Simulation summary

| crystal | space group | theory | result |
|---|---|---|---|
| orthorhombic Ca1 O4 Sc1 Y1 | Pnma, orthorhombic | DFT-r2SCAN | E_f -3.7 eV/atom |
| rhombohedral F2 Ir1 La4 P2 | R-3m, rhombohedral | DFT-r2SCAN | calculated VBM–CBM gap 0.0 eV |
| cubic As1 Ba1 Pt1 | P2_13, cubic | DFT-r2SCAN | K0 77 GPa |
| tetragonal C1 N1 Sc1 Ti1 | P4/nmm, tetragonal | DFT-r2SCAN | magnetic moment per atom 0.0 μB/atom |